| compound | symmetry | theory | remark | result |
|---|---|---|---|---|
| cubic Na₆SnCl₈ (sodium tin chloride) | No. 225 | r²SCAN+rVV10 | - | maximum phonon frequency 255 cm-1; highest longitudinal-optic mode frequency at the Brillouin zone centre 255 cm-1; first moment of the normalized phonon density of states 140 cm-1; Θ_D from the first moment of the phonon DOS 269 K; width of the widest forbidden frequency range between phonon bands 0 cm-1; zero-point energy (ZPE) 26.1 meV per atom |
| monoclinic CrVS₃ (chromium vanadium sulfide) | No. 11 | r²SCAN | - | maximum phonon frequency 426 cm-1; highest longitudinal-optic mode frequency at the Brillouin zone centre 419 cm-1; first moment of the normalized phonon density of states 251 cm-1; Θ_D from the first moment of the phonon DOS 482 K; width of the widest forbidden frequency range between phonon bands 0 cm-1; zero-point energy (ZPE) 46.7 meV per atom |
| rhombohedral Sr₃CdIrO₆ (strontium cadmium iridium oxide) | No. 167 | r²SCAN | may be too low, without LO-TO splitting | maximum phonon frequency 610 cm-1 |
| rhombohedral SrGa₂P₂ (strontium gallium phosphide) | No. 166 | r²SCAN | - | maximum phonon frequency 345 cm-1; highest longitudinal-optic mode frequency at the Brillouin zone centre 345 cm-1; first moment of the normalized phonon density of states 196 cm-1; Θ_D from the first moment of the phonon DOS 376 K; width of the widest forbidden frequency range between phonon bands 18 cm-1; zero-point energy (ZPE) 36.5 meV per atom |
| AgBiZnO4 | Imma | r²SCAN | may be too low, without LO-TO splitting | maximum phonon frequency 528 cm-1 |
| orthorhombic Ho(TeO₃)Cl | No. 62 | r²SCAN | - | maximum phonon frequency 852 cm-1; highest longitudinal-optic mode frequency at the Brillouin zone centre 852 cm-1; first moment of the normalized phonon density of states 289 cm-1; Θ_D from the first moment of the phonon DOS 555 K; width of the widest forbidden frequency range between phonon bands 133 cm-1; zero-point energy (ZPE) 53.8 meV per atom |
| rhombohedral Sr₂Hf₇O₁₆ (strontium hafnium oxide) | No. 148 | r²SCAN | - | maximum phonon frequency 789 cm-1; first moment of the normalized phonon density of states 345 cm-1; Θ_D from the first moment of the phonon DOS 662 K; width of the widest forbidden frequency range between phonon bands 40 cm-1; zero-point energy (ZPE) 64.2 meV per atom; specific heat c_v at 298 K 0.288 J/(g K) |
| alpha-BeCl2 | Ibam | r²SCAN+rVV10 | - | maximum phonon frequency 709 cm-1; first moment of the normalized phonon density of states 294 cm-1; Θ_D from the first moment of the phonon DOS 564 K; width of the widest forbidden frequency range between phonon bands 85 cm-1; zero-point energy (ZPE) 54.7 meV per atom; specific heat c_v at 298 K 0.763 J/(g K) |
| hexagonal MoO₃ (molybdenum oxide) | No. 191 | r²SCAN | has imaginary modes; may be too low, without LO-TO splitting | maximum phonon frequency 985 cm-1 |
| Ba2MnS3 | Pnma | r²SCAN+rVV10 | - | maximum phonon frequency 322 cm-1; first moment of the normalized phonon density of states 162 cm-1; Θ_D from the first moment of the phonon DOS 310 K; width of the widest forbidden frequency range between phonon bands 10 cm-1; zero-point energy (ZPE) 30.1 meV per atom; specific heat c_v at 298 K 0.331 J/(g K) |
| orthorhombic AgF₃ (silver fluoride) | No. 62 | r²SCAN | - | maximum phonon frequency 555 cm-1; highest longitudinal-optic mode frequency at the Brillouin zone centre 555 cm-1; first moment of the normalized phonon density of states 240 cm-1; Θ_D from the first moment of the phonon DOS 460 K; width of the widest forbidden frequency range between phonon bands 56 cm-1; zero-point energy (ZPE) 44.6 meV per atom |
| rhombohedral BaAlF₆ (barium aluminum fluoride) | No. 166 | r²SCAN | may be too low, without LO-TO splitting | maximum phonon frequency 588 cm-1 |